Simulation summary

r2SCAN+rVV10 predicts that the band of the antisymmetric C-H stretch of CH3 bonded to C (2 modes per cell) at the reacting site after the step N-H* + Ru(EtCp)(dmpd) → N-Ru(EtCp)* + Hdmpd (dmpd = 2,4-dimethylpentadienyl) on β-Si$_3$N$_4$(0001) with 6.0 NH$_2$/nm² and 6.0 NH/nm² (1.5 nm² cell) (remark: not checked against measurements; the product may have lower forms) has an IR intensity per cell with the field normal to the surface of 7.9 km/mol.
r2SCAN+rVV10 gives the band of the symmetric C-H stretch of CH3 bonded to N (one mode per cell) at the reacting site after the step (O)2Hf(NEtMe)2* + H2O → (O)2Hf(NEtMe)(OH)* + HNEtMe (earlier: Hf(NEtMe)4 binds at O-H and loses NEtMe as HNEtMe, then the grafted group loses NEtMe as HNEtMe to another O-H) on amorphous SiO$_2$ slab bearing 4.1 OH per square nanometer of surface (1.5 nm² cell) (remark: not checked against measurements; one small patch, and a learned potential made the glass; the product may have lower forms) an IR intensity per cell with the field normal to the surface of 1.1 km/mol.
PBEsol predicts that the band of the umbrella of GeH3 bonded to Si (one mode per cell) at the reacting site after the step Ge2H6(g) → GeH3* + GeH3* (at the two atoms of one dimer (bare Si and bare Sn)) on Si(001)-2×1 with adsorbed H on all spectator sites (2.4 nm² cell) (remark: not checked against measurements; the product may have lower forms; rough, from few k-points) has an in-plane infrared intensity I$_x$ + I$_y$ per cell of 110 km/mol.
r2SCAN+rVV10 gives the band of the skeletal bend at C bonded to three C and N (mixed with the rock of CH3 bonded to C; the highest in wavenumber of 3 such; one mode per cell) at the reacting site before the step O-H* + O-SiH2(NHtBu)* → (O)2SiH2* + tBuNH2 (earlier: SiH2(NHtBu)2 binds at O-H and loses NHtBu as tBuNH2) on amorphous InGaZnO$_4$ slab bearing 6.9 OH per square nanometer of surface (1.2 nm² cell) (remark: not checked against measurements; one small patch, and a learned potential made the glass) an IR intensity per cell with the field normal to the surface of 0.0 km/mol.
rev-vdW-DF2 predicts that the band of the C-C stretch of CH bonded to two C and Ru (mixed with the bend of CH bonded to two C and Ru; the highest in wavenumber of 4 such; one mode per cell) at the reacting site after the step C5H5* → C5H4* + H* (earlier: Cp is adsorbed alone) on clean Ru(0001) (1.0 nm² cell) (remark: not checked against measurements; the product may have lower forms) has an IR intensity per cell with the field normal to the surface of 0.0 km/mol.
PBEsol predicts that the band of the rock of NH2 bonded to Al (mixed with the Al-N stretch of NH2 bonded to Al; 4 modes per cell) at the reacting site after the step N-H* + N-Hf(NH2)3* → (N)2Hf(NH2)2* + NH3 (earlier: HfCl4 binds at N-H and loses Cl as HCl, then NH3 replaces the grafted group's Cl with NH2, releasing HCl (three times)) on NH$_2$/H-terminated AlN(10$\bar{1}$0) (one NH$_2$ on each surface Al, one H on each surface N) (0.9 nm² cell) (remark: not checked against measurements; the product may have lower forms) has an IR intensity per cell with the field normal to the surface of 9.7 km/mol.
PBEsol predicts that the band of the bend of OH bonded to two Al (mixed with the antisymmetric Mo-F stretch of F bonded to Mo; the 7th highest in wavenumber of 7 such; one mode per cell) at the reacting site before the step O-H* + (O)2MoF4* → (O)3MoF3* + HF (earlier: MoF6 binds at O-H and loses F as HF, then the grafted group loses F as HF to another O-H) on hydroxylated α-Al$_2$O$_3$(0001) surface with 15.3 bridging OH groups per nm² (1.4 nm² cell) (remark: not checked against measurements; less sure, as it couples to atoms that were held; rough, from few k-points) has an in-plane infrared intensity I$_x$ + I$_y$ per cell of 240 km/mol.
PBEsol gives the band of the antisymmetric deformation of CH3 bonded to three Mo (mixed with the umbrella of CH3 bonded to three Mo; the lower in wavenumber of 2 such; one mode per cell) at the reacting site after the step OMe* → O* + CH3* (earlier: OMe is adsorbed alone) on clean Mo(110) (1.1 nm² cell) (remark: not checked against measurements; the product may have lower forms) an IR intensity per cell with the field normal to the surface of 1.9 km/mol.
r2SCAN+rVV10 predicts that the band of the umbrella of CH3 bonded to Si (3 modes per cell) at the reacting site after the step SiMe3(NMe2) → SiMe3* + NMe2* on clean Rh(111) (1.0 nm² cell) (remark: not checked against measurements; the product may have lower forms) has an IR intensity per cell with the field normal to the surface of 2.9 km/mol.
r2SCAN+rVV10 predicts that the band of the rock of CH3 bonded to N (mixed with the rock of CH3 bonded to C; rock of CH2 bonded to C and N; the higher in wavenumber of 2 such; one mode per cell) at the reacting site after the step Ge-H* + Hf(NEtMe)4 → Ge-NEtMe* + HfH(NEtMe)3 on Ge(100)-(2×1):H with one H bonded to each Ge of every dimer (1.3 nm² cell) (remark: not checked against measurements; the product may have lower forms) has an IR intensity per cell with the field normal to the surface of 0.1 km/mol.
r2SCAN+rVV10 predicts that the band of the twist of SiH2 bonded to three Ir (one mode per cell) at the reacting site before the step SiH3* → SiH2* + H* (earlier: SiH4 dissociates at its bond to H) on bare Ir(111) (1.0 nm² cell) (remark: not checked against measurements; one H had left the Si atom beforehand, which the equation doesn't show) has an IR intensity per cell with the field normal to the surface of 0.6 km/mol.
PBEsol gives the band of the Hf-O stretch of OH bonded to Hf (one mode per cell) at the reacting site before the step O-H* + SiCl4 → O-SiCl3* + HCl on hydroxylated monoclinic HfO$_2$($\bar{1}$11) slab carrying 2.3 bridging and 2.3 terminal OH groups per square nanometer (1.3 nm² cell) (remark: not checked against measurements; less sure, as it couples to atoms that were held; rough, from few k-points) an in-plane infrared intensity I$_x$ + I$_y$ per cell of 26 km/mol.
PBEsol predicts that the band of the S-H stretch of hydrogen-bonded SH2 bonded to Zn (the lower in wavenumber of 2 such; one mode per cell) at the reacting site before the step S-H* + MoO2Cl2 → S-MoO2Cl* + HCl on (110) face of zinc-blende ZnS covered with one H$_2$S per outermost zinc atom, with one in three molecules dissociated into SH and H (1.2 nm² cell) (remark: not checked against measurements) has an IR intensity per cell with the field normal to the surface of 53 km/mol.
PBEsol gives the band of the symmetric C-H stretch of CH3 bonded to N (one mode per cell) at the reacting site after the step SiMe3(NMe2) → SiMe3* + NMe2* on bare Al(111) (1.1 nm² cell) (remark: not checked against measurements; the product may have lower forms) an IR intensity per cell with the field normal to the surface of 8.6 km/mol.